Computed values

Ag₂BaF₂SrTe₂ [P4mm] was studied in r²SCAN+D4+SOC, where its calculated widest gap near the Fermi level equals 1.756 eV and its calculated gap between filled and empty levels equals 1.756 eV.

Sb substituting for As (site 4 of 4) in Al₇As₄P₃ [P1] (1 out of 8) was studied in DD-r²SCANH, where its calculated widest gap near the Fermi level equals 2.061 eV and its calculated gap between filled and empty levels equals 2.061 eV.

Cl substituting for S in SSe₂Y₂ [Cmcm] (1 out of 6) was studied in HSE, where its calculated widest gap near the Fermi level equals 1.168 eV and its calculated gap between filled and empty levels equals 0.000 eV.

Within DD-r²SCANH, Sb substituting for P in AsHgP [P3m1] (1 out of 9) is found to have a calculated widest gap near the Fermi level of 0.544 eV and a calculated gap between filled and empty levels of 0.544 eV.